Within DFT-HSE06, VTiHfSi₂Ge (Pmmn) (remark: doubtful: the cell and its end members may not have kept one structure) is found to have a mixing energy relative to Ti₂VSi₂Ge and Hf₂VSi₂Ge in the Cmmm structure of 11.33 meV atom⁻¹.